## Ca2F14Ni3Sr2 (space group P-62m, No. 189)
PBE+U results
formation energy: -3.39 eV/atom

## ordered Sn0.5Ge0.5O2 (space group Pnc2, No. 30)
DFT-PBEsol results
formation energy: -1.71 eV/atom

## ordered SrZrS0.5Se2.5 (space group Amm2, No. 38)
SevenNet-l3i5 (machine-learned potential) results
formation energy: -1.50 eV/atom

## h-BN (space group P63/mmc)
DFT-PBEsol results
remark: doubtful: it includes the strain energy of another functional's geometry
formation energy: -1.32 eV/atom
measured: formation enthalpy -254.4 kJ/mol (hexagonal, 298 K)

## PtSeTe (space group P3m1, No. 156)
DFT (LDA) results
remark: doubtful: it includes the strain energy of another functional's geometry
formation energy: -0.36 eV/atom

## HfSe4Ta, freestanding sheet
DFT-PBE results
formation energy: -1.08 eV/atom

## Ta2MoC3 (space group P-3m1)
DFT-r2SCAN results
formation energy: -0.44 eV/atom

## ordered PbS0.2Se0.4Te0.4 (space group Imm2, No. 44)
PET-MAD-S 1.6 (machine-learned potential) results
formation energy: -0.59 eV/atom